We ran HISS+SOC on the Cs4ZnAs2 (11-20) surface (R-3m) (12.3 Å film) and found that its calculated minimum direct band gap is 1.068 eV.
When ordered In0.8Ga0.2As (I-4) is calculated with HISS, the calculated minimum direct band gap is 0.825 eV and the direction-averaged hole mass mh (harmonic mean) is 0.102 mₑ. When In0.8Ga0.2As (alloy, F-43m) is measured, the band gap is 0.51 eV (film, 300 K, direct; epitaxial single crystal on (100) GaAs, n = 1e17-1e18 cm-3, electroreflectance).